First-principles data

Calculations on a Sb atom (bonded to 3 N) of gaseous tris(dimethylamido)antimony (Sb(NMe2)3) (isolated-molecule calculation) with r²SCAN ΔSCF on r²SCAN+rVV10 geometries (remark: its lab check passed, but lacked some of these elements) yield a Sb 3d5/2 BE shift from Sb with 3 bonded H neighbors in SbH3 vapor of -0.85 eV, a Sb 3d5/2 binding-energy shift excluding final-state relaxation, relative to Sb coordinated to 3 H in gaseous SbH3 of -0.10 eV and a final-state component ΔE_final of the Sb 3d5/2 shift from Sb bonded to 3 H in SbH3 gas of -0.75 eV. With r²SCAN ΔSCF on r²SCAN+rVV10 geometries, we obtain for a Sb atom (bonded to 3 I) of gaseous antimony triiodide (SbI3) (isolated-molecule calculation) (remark: its lab check passed, but lacked some of these elements) a Sb 3d5/2 BE shift from Sb with 3 bonded H neighbors in SbH3 vapor of 1.05 eV, a Sb 3d5/2 binding-energy shift excluding final-state relaxation, relative to Sb coordinated to 3 H in gaseous SbH3 of 2.16 eV and a final-state component ΔE_final of the Sb 3d5/2 shift from Sb bonded to 3 H in SbH3 gas of -1.11 eV. Calculations on a Sb atom (bonded to 3 C) of gaseous triethylantimony (SbEt3) (isolated-molecule calculation) with PBEsol ΔSCF on r²SCAN+rVV10 geometries (remark: its lab check passed, but lacked some of these elements) yield a Sb 3d5/2 BE shift from Sb with 3 bonded H neighbors in SbH3 vapor of -1.56 eV.